DFT results

Within PBE, Zn₃InGaO₆ (R3m, rhombohedral) (+1% uniaxial strain parallel to [0001]) is found to have a lattice parameter a of 3.329 Å, a unit cell dimension c of 42.47 Å, a crystal density of 5.826 g/cm3, a mean nearest-neighbour (NN) spacing of 2.009 Å, a shortest O–X distance (X in the first shell) of 1.922 Å and a longest center-to-vertex distance in the O coordination polyhedron of 2.220 Å.